{"compound": "amorphous InGaZnO4", "system": "Zn atom (bonded to 4 O and 1 H; to 4 O without the defect; 1.84 Å from the defect) at an O vacancy holding one H (charge -1; as H on metal; the missing O was bonded to 1 Ga and 3 Zn; nearest metals Zn at 1.8 Å, Zn at 1.9 Å, Zn at 2.0 Å, Ga at 3.0 Å and In at 3.3 Å)", "method": "r2SCAN", "remark": "such values missed their lab check; a learned potential made the glass; it may ionize in a larger cell; metals trap two of the electrons, and in HSE06 such forms are almost never as stable as charge +1", "C_Q (e²qQ/h) of ⁶⁷Zn [MHz]": 21.7, "EFG asymmetry parameter η": 0.79}